O vacancy near the interface between amorphous HfO₂ and monolayer WSe₂, HfO₂ on top, interface 2, depth 5.0 Å into a-HfO₂, 3 hafnium neighbors; r2SCAN+rVV10 (remark: one site in one model; one charge is only metastable; the same calculation in HSE06 missed its lab check); E(+1/0) − Ev, 1L-WSe₂ 1.48 eV